DFT results

La2BiTe (I41/amd), (110) surface, 9.2 Å film by GGA-PBEsol -> surface energy per unit area 0.89 J m-2
ordered Rb0.2Na0.8I (100) surface (No. 12), 13.4 Å thick film by N12 (remark: doubtful: it includes the strain energy of another functional's geometry) -> surface energy per unit area 0.12 J m-2
NaRuBi2O6 (001) surface (No. 14), 16.0 Å thick film by HSE (remark: not the ground state) -> surface energy per unit area 0.63 J m-2
Y2C electride (10-11) surface (No. 166), 6.1 Å thick film by GGA-PBEsol -> surface energy per unit area 1.29 J m-2
LaY4Ag (110) surface (No. 123), 10.1 Å thick film by r2SCAN+SOC -> surface energy per unit area 0.89 J m-2
Sr2LaAg6 (10-10) surface (No. 191), 7.1 Å thick film by HISS (remark: doubtful: it includes the strain energy of another functional's geometry) -> surface energy per unit area 0.70 J m-2
Ir2Pd3 (10-11) surface (No. 166), 4.7 Å thick film by r²SCAN -> surface energy per unit area 2.12 J m-2
B2 USb (110) surface, 15.6 Å thick film by rVV10 -> surface energy per unit area 0.95 J m-2
SrCaSn (F-43m), (110) surface, 13.6 Å film by HSEsol (remark: doubtful: it includes the strain energy of another functional's geometry) -> surface energy per unit area 0.61 J m-2
Rh2CuAl8 (010) surface (No. 12), 20.4 Å thick film by HISS (remark: doubtful: it includes the strain energy of another functional's geometry) -> surface energy per unit area 1.19 J m-2
Ba2Sr7 (P-3m1), (10-10) surface, 11.6 Å film by GGA-PBEsol -> surface energy per unit area 0.45 J m-2
YTe2 (100) surface (No. 129), 11.0 Å thick film by HSE12s (remark: doubtful: it includes the strain energy of another functional's geometry) -> surface energy per unit area 0.47 J m-2
La4SbSe2S (110) surface (No. 74), 15.2 Å thick film by PET-OMat-S (machine-learned potential) -> surface energy per unit area 0.42 J m-2
Ca2MgSe3 (100) surface (No. 71), 6.1 Å thick film by vdW-DF3-opt1 (remark: doubtful: it includes the strain energy of another functional's geometry) -> surface energy per unit area 1.04 J m-2
Ba4CaAg (110) surface (No. 123), 11.6 Å thick film by HSE (remark: doubtful: it includes the strain energy of another functional's geometry) -> surface energy per unit area 0.31 J m-2
MnPt5Ni6 (010) surface (No. 65), 16.8 Å thick film by GGA-PBEsol -> surface energy per unit area 2.31 J m-2